First-principles data

Formula & Symmetry & System & Method & Remark & Result \\
\hline
NbFeIrAl & F-43m & (110) surface, 4.3 Å film & HISS & - & magnetic moment 0.26 Bohr magnetons per atom \\
titanium boride TiB & Cmcm & (100) surface, 4.9 Å thick film & HSEsol & doubtful: it includes the strain energy of another functional's geometry & specific surface energy 3.79 J/m2 \\
platinum silver fluoride PtAgF$_{6}$ & P$\bar{3}$1c & neutral vacant Ag site (Va$_{Ag}$), 48-atom cell, μ$_{i}$ = μ$_{i}$(pure element) & r²SCAN & - & formation energy E$_{f}$ 3.04 eV \\
Hf$_{4}$S$_{2}$Se$_{5}$Te & Pm & Sb replacing Se (Sb$_{Se}$) (site 4 of 5), 1 out of 20 & BEEF-vdW & doubtful: it includes the strain energy of another functional's geometry & substitution energy 2.65 eV \\
MgCdSSe & P3m1 & Sb substituting for S (next to 3 Cd and 1 Mg), 1 in 8 & DFT-LDA & doubtful: it includes the strain energy of another functional's geometry & substitution energy 2.87 eV \\
intermetallic YPd$_{2}$Zn$_{5}$ & C2/m & - & GGA-PBEsol & - & calculated bandgap 0.00 eV \\
Pb$_{2}$Cd$_{6}$Se$_{5}$Te$_{3}$ & P1 & neutral vacant Te site (Va$_{Te}$) (site 3 of 3), 32-atom host supercell & SCAN+rVV10 & - & calculated widest gap in the density of states around E$_{F}$ 1.177 eV; calculated gap between the highest occupied and lowest unoccupied levels 1.177 eV \\
SnGe$_{4}$Si & P1 & neutral Ge on the Si site (Ge$_{Si}$) (next to 2 Ge and 2 Sn), 24-atom host supercell & r²SCAN & - & average outward displacement of the defect's nearest neighbors 0.031 Å; largest displacement magnitude among host-lattice atoms 0.040 Å \\
Hf3Pd2NiGaAl2 & - & (010) film, about 12 Å thick ({10-10} on the underlying hexagonal axes), with Au for the outermost Pd & HSE & - & calculated bandgap 0.00 eV \\
intermetallic W$_{2}$Ru$_{3}$Co$_{3}$ & P$\bar{6}$m2 & neutral W on the Co site (W$_{Co}$), 24-atom host supercell & r²SCAN & - & average outward displacement of the defect's nearest neighbors 0.043 Å; largest displacement magnitude among host-lattice atoms 0.137 Å \\
SrNiGeN & P4/nmm & (100) surface, 7.5 Å film & MGGAC & doubtful & WF 2.97 eV \\
intermetallic FeCo$_{5}$Zn$_{2}$ & I4/mmm & - & HSE & - & magnetic moment 1.45 Bohr magnetons per atom \\
La2IrAu3Ga4 & P-4m2 & - & vdW-DF-cx & - & electronic density of states near the Fermi level (within about 0.4 eV) 0.561 states/eV per atom \\
RuCo3Cu & R3m & - & GGA-PBEsol & - & c$_{13}$ 120.6 GPa; c$_{33}$ 416.9 GPa; c$_{44}$ 91.67 GPa; highest spin magnetic moment among all atomic sites 1.710 μ_B; Poisson's ratio (Voigt–Reuss–Hill average) 0.298; longitudinal sound velocity v$_{l}$ (polycrystalline) 6.095 km/s \\
In$_{5}$GaP$_{4}$Sb$_{2}$ & Cm & Al replacing In (Al$_{In}$) (site 2 of 5), 1 out of 15 & DFT-LDA & doubtful: it includes the strain energy of another functional's geometry & substitution energy -0.60 eV \\
barium aluminum germanide Ba$_{3}$Al$_{2}$Ge$_{4}$ & C2/m & (010) surface, 8.7 Å thick film & r²SCAN & doubtful: it includes the strain energy of another functional's geometry & specific surface energy 0.80 J/m2 \\
intermetallic Pt$_{6}$PdSn & P4/mmm & - & DFT-LDA & - & electronic density of states near the Fermi level (within about 0.4 eV) 1.017 states/eV per atom \\
nickel silicide Ni$_{4}$Si & I4/m & Zn replacing Ni (Zn$_{Ni}$), doped with 4.17% zinc & r²SCAN & - & cell parameter a 5.446 Å; lattice parameter c 3.548 Å; doped-site bond distance d$_{avg}$, averaged over the 12 nearest neighbours 2.488 Å; per-atom volume change ΔV/V$_{0}$ 0.939 % \\
KScTe4 & P4/nbm & - & PET-OMat-S (machine-learned potential) & - & Voigt–Reuss–Hill shear modulus 16.16 GPa; modulus of elasticity (Hill average) 40.61 GPa; c$_{11}$ 62.45 GPa; c$_{12}$ 33.70 GPa; c$_{13}$ 11.16 GPa; c$_{33}$ 34.34 GPa \\
MoFe3Ir12 & P4/mmm & Ni substituting for Ir (site 4 of 5), 8.33% Ni & r²SCAN & not the ground state & electronic density of states near the Fermi level (within about 0.4 eV) 0.778 states/eV per atom; spin polarization near E$_{F}$ 19.28 %; total magnetic moment per cell 12.05 μ_B; highest spin magnetic moment among all atomic sites 3.252 μ_B \\
intermetallic V$_{4}$CrMn & P4/mmm & neutral Cr on the vanadium site (Cr$_{V}$) (next to 4 Cr, 1 Mn and 9 V), 24-atom cell, μ$_{i}$ = μ$_{i}$(pure element) & GGA-PBEsol & - & formation energy E$_{f}$ -0.03 eV \\
intermetallic BaCaZn (110) & P4/nmm & 10.9 Å thick film & GGA-PBEsol & - & calculated bandgap 0.00 eV \\
Al3P2As & Pm & neutral Li interstitial, 48-atom cell & r²SCAN & - & largest displacement magnitude among host-lattice atoms 0.067 Å \\
TiSTe & P2/m & sheet, 4 layers & rVV10 & - & electronic density of states near the Fermi level (within about 0.2 eV) 0.340 states/eV per atom \\
intermetallic V$_{3}$Mn$_{2}$Fe & P4/mmm & Cr replacing Mn (Cr$_{Mn}$), 1 out of 8 & r²SCAN & doubtful & cell parameter a 2.975 Å; lattice parameter c 8.942 Å; doped-site bond distance d$_{avg}$, averaged over the 8 nearest neighbours 2.582 Å; per-atom volume change ΔV/V$_{0}$ -0.919 % \\
intermetallic TiPt (110) & P4/mmm & 9.8 Å thick film & HSE & - & electronic density of states near the Fermi level (within about 0.2 eV) 0.857 states/eV per atom \\
RbNbO3 & R3m & - & HSE & doubtful & directional harmonic mean hole mass ⟨1/m$_{h}$*⟩⁻¹ 1.792 m₀ \\
lanthanum bismuth sulfide La$_{2}$BiS & R$\bar{3}$m & Se replacing S (Se$_{S}$), doped with 25% selenium & GGA-PBEsol & - & electronic density of states near the Fermi level (within about 0.4 eV) 0.475 states/eV per atom \\
intermetallic Y$_{2}$CuGa & Fm$\bar{3}$m & - & r2SCAN+SOC & - & calculated bandgap 0.00 eV \\
wolframite-type MgMoO4 & P2/c & Ru substituting for Mg, 1 in 4 & HSE & - & substitution energy 4.98 eV \\
La2S3 & C2/m & Bi substituting for S (site 2 of 2), 16.7% Bi & GGA-PBEsol & - & total magnetic moment per cell 1 μ_B; highest spin magnetic moment among all atomic sites 0.422 μ_B \\
lanthanum palladium gold phosphide La$_{2}$Pd$_{3}$AuP$_{4}$ & C222 & Te replacing P (Te$_{P}$) (site 2 of 3), 1 out of 12 & r²SCAN & - & substitution energy 1.31 eV \\